When TiZrO₄ (titanium zirconium oxide) (R-3m) is calculated with PBEsol, the unit cell dimension a is 3.515 Å, the c lattice constant is 16.80 Å, the theoretical density is 5.628 g cm⁻³ and the mean nearest-neighbour (NN) spacing is 2.088 Å. When TiZrO4 (orthorhombic, Pbcn) is measured, the density is 5.15 g/cm³ (theoretical density from unit cell).

When Pb₂HfRuO₆ (lead hafnium ruthenium oxide) (P4mm) (at 10 GPa) is calculated with SevenNet-0 (machine-learned potential), the atomic volume is 13.0 Å³/atom.